Within HSE06 hybrid DFT, an In vacancy near the interface of Al2O3 on cation-terminated In0.5Ga0.5As(001) (6.4 Å into the In0.5Ga0.5As from interface 2, the lower cation-terminated (001) face of In0.5Ga0.5As against Al2O3, at a site bonded to 4 As) (remark: one site in one model; one charge is only metastable; the defect moves or rebonds away from this site; this method missed its lab check) is found to have a (+3/+2) charge transition level above the VBM of In$_{0.5}$Ga$_{0.5}$As of 0.64 eV, a conduction band minimum of In$_{0.5}$Ga$_{0.5}$As minus the (+3/+2) charge transition level of -0.12 eV, a thermodynamic transition level ε(+3/+2) relative to the valence band maximum of amorphous Al$_{2}$O$_{3}$ of 2.53 eV, a (+3/+2) charge transition level below the CBM of amorphous Al$_{2}$O$_{3}$ of 2.91 eV, a (+2/+1) charge transition level above the VBM of In$_{0.5}$Ga$_{0.5}$As of -0.29 eV and a conduction band minimum of In$_{0.5}$Ga$_{0.5}$As minus the (+2/+1) charge transition level of 0.80 eV.